Simulation summary

Ne in Im-3m
functional: rVV10
remark: doubtful: two programs disagree under rVV10
hole mass (harmonic mean over directions): 5.552 m_e

VAg2 in Immm
functional: r2SCAN
remark: not the ground state; doubtful; without LO-TO splitting
highest zone-center phonon: 202 cm-1